First-principles data

When a 2D slab of TaS₂ (+4% in-plane biaxial strain) is calculated with HSE06 hybrid DFT, the theoretical gap between filled and empty levels is 0.000 eV.
We ran GGA-PBE on Ba₂H₆CoO₆ (space group P2₁/c, monoclinic) (remark: doubtful) and found that its theoretical gap between filled and empty levels is 0.709 eV.
We ran vdW-DF on Cd substituting for In in InCl (space group Cmcm) (12.5% Cd) and found that its theoretical gap between filled and empty levels is 0.205 eV.
When a neutral Se vacancy (site 1 of 3) in TiSn₂S₃Se₃ (space group P3m1, trigonal) (simulation box of 36 atoms) is calculated with DFT-LDA (remark: doubtful: the cells may differ in a second way, such as a distortion that only some of them made, so their differences needn't come from the stated change), the theoretical gap between filled and empty levels is 0.149 eV.